Calculated properties

At the r²SCAN+U+rVV10 level, Sr2MnCl6 in P21/c, No. 14 shows an E above hull of 3 meV per atom and a mass density of 3.26 g cm⁻³.
At the r2SCAN level, Zr6PdAl2 in P-62m shows a ħω_p (intraband, unscreened) of 3.78 eV, a lowest bare plasma energy over all polarisations of 2.46 eV, a lowest plasmon frequency of 15.43 eV, a solar absorptance αs (opaque) of 42 %, a T_lum (film thickness 10 nm) of 19 % and a width of the hyperbolic region of 0.00 eV.